DFT results

* CrPSe4 in C2/m, atomically thin sheet, 1-layer slab: rev-vdW-DF2 average nearest-neighbor distance ⟨dNN⟩ 2.287 Å, thickness t measured between outermost atomic centres 3.864 Å, a 7.527 Å, unit-cell parameter b 11.59 Å
* SrNiO2 (001) in Cmcm, thickness t = 7.4 Å: PET-OMat-S (machine-learned potential) surface energy per unit area 0.90 J/m²